1. Ta2W2CN3 (Pmm2): MACE-MPA-0 (machine-learned potential) Hill shear modulus 141.0 GPa, isotropic Young's modulus in the Voigt–Reuss–Hill (VRH) scheme 376.7 GPa, Poisson's ratio νH in the Hill approximation 0.336, speed of sound (longitudinal, polycrystalline) 6.080 km/s, transverse elastic wave velocity in the polycrystal 3.022 km/s, Debye temperature (elastic) 460.6 K
2. Li3BrICl (Cc), +1.5% biaxial strain in the (100) plane, other dimensions held: GW (G0W0@r2SCAN) calculated bandgap 6.98 eV
3. Al4NP2As (Cm): MACE-MPA-0 (machine-learned potential) (remark: without LO-TO splitting) maximum zone-center phonon frequency (no LO-TO splitting) 598 cm-1
4. RhAuSn2 (P-3m1): r2SCAN+rVV10 (remark: doubtful) mean Fermi velocity ⟨vF⟩ 8.817 10⁵ m/s